Formula & Space group & Method & Result \\
\hline
Ba6Ir & Pnma & r2SCAN & shear modulus 6 GPa; Young's modulus 14 GPa \\
Sr3Pd2Cu3 & Cmcm & r2SCAN & bulk modulus 47 GPa \\